{"compound": "ordered MgS0.5Se0.5", "space_group": "Pmmn", "system": "(100) face, slab thickness = 3.8 Å", "method": "TPSS", "ionization potential [eV]": 5.43}
{"compound": "CaV2Ga4", "space_group": "I4/mmm", "system": "(101) surface, 12.1 Å film", "method": "HISS", "density of states within about 0.2 eV of the Fermi level [states/eV per atom]": 0.454}
{"compound": "AuAgC4N4", "space_group": "P2/c", "system": "selenium-on-nitrogen substitution (site 2 of 2), 1-in-16 replacement", "method": "AM05", "remark": "doubtful: it includes the strain energy of another functional's geometry", "substitution energy [eV]": 2.04}
{"compound": "W3VS7Se", "space_group": "Pm", "system": "neutral sulfur-site vacancy (site 2 of 7), relative to the pure elements, supercell of 24 atoms", "method": "r2SCAN+D3(BJ)", "formation energy [eV]": 3.57}
{"compound": "In5Te2SeS2", "space_group": "R-3m", "method": "PBEsol", "lowest optical phonon at the zone centre (negative if imaginary) [cm⁻¹]": 35.76}
{"compound": "Mg3PtPd2Zn3", "space_group": "P-62m", "system": "neutral antisite zinc on the palladium sublattice, 27-atom supercell", "method": "vdW-DF-cx", "density of states within about 0.4 eV of the Fermi level [states/eV per atom]": 0.346}
{"compound": "Fe5Ag3PtNi", "space_group": "Pmm2", "method": "PBEsol", "mean distance from Ag to its 12 nearest neighbours [Å]": 2.693}
{"compound": "LiNbO2", "space_group": "P6_3/mmc", "system": "lead-on-niobium substitution, 1-in-8 replacement", "method": "SCAN+rVV10", "remark": "doubtful: the moment doesn't fit the electron count, so bands are partly filled on this k-mesh", "theoretical widest gap near the Fermi level [eV]": 0.363, "theoretical gap between filled and empty levels [eV]": 0.000}